Simulation summary

r2SCAN gives Nb4TiMo in P-3m1 a phonon contribution to the basal-plane electrical resistivity at room temperature of 34.41 micro-ohm cm, a c-axis ρ<sub>e</sub>-ph at room temperature of 35.80 micro-ohm cm, a dimensionless electron–phonon coupling λ<sub>el</sub>-ph of 1.186 and an average distance an electron travels between collisions at room temperature of 2.133 nm.
HSE06 predicts that the lanthanum yttrium tantalum oxide LaYTa<sub>2</sub>O<sub>8</sub> in P2, no. 3 has a theoretical E<sub>g</sub> (direct) of 5.883 eV.
PBEsol predicts that HfTiMoPd intermetallic in P4mm, no. 99 (remark: without LO-TO splitting) has a highest Γ-point phonon frequency of 279 cm-1.
PBEsol0 gives CuAgZnSiSTe3 in P1 (-1.6% biaxial strain in the (001) plane) (remark: doubtful: the k-points may have missed a band edge, or a crossing of bands) a theoretical E<sub>g</sub> (direct) of 1.779 eV.
r2SCAN gives TaPd2 in Immm a wavenumber of the lowest-lying optical phonon at the Brillouin zone centre (negative if imaginary) of 119.0 cm-1.
r2SCAN predicts that ScInAl2N4 in C2/m has a wavenumber of the lowest-lying optical phonon at the Brillouin zone centre (negative if imaginary) of 169.3 cm-1, a direction-averaged lattice contribution to the thermal conductivity at room temperature of 12.90 W/(m·K) and an orientation-averaged phonon thermal conductivity at room temperature for isotopically pure material of 12.91 W/(m·K).
r2SCAN gives the indium hafnium oxide In<sub>2</sub>HfO<sub>5</sub> in Cmcm, no. 63 a conduction-band effective mass of 0.34 mₑ.
LDA predicts that 1T-hafnium diselenide (-0.8% strain applied along the [1-100] axis) (remark: without LO-TO splitting) has a highest Γ-point phonon frequency of 222 cm-1.
GAM gives Hg3ZnSe4 in I-42m a V/N of 30.6 Å3/atom.
HSE06 gives MgYScIn intermetallic in F-43m, no. 216 a bulk modulus of 60 GPa.
r2SCAN predicts that molybdenum triboride in R-3m, no. 166 ((0001) plane strained biaxially by +2.4%, remaining dimensions unchanged) has a DOS within ~0.2 eV of E<sub>F</sub> of 0.120 states/eV per atom, a total energy per atom referenced to zero strain of 22.80 meV/atom and an average in-plane stress (tensile positive) of 15.77 GPa.
HSE06 predicts that MgCdSn<sub>2</sub>P<sub>2</sub>As<sub>2</sub> in P1, no. 1 (+3% strain applied along the [100] axis) has a V/N of 26.8 Å3/atom.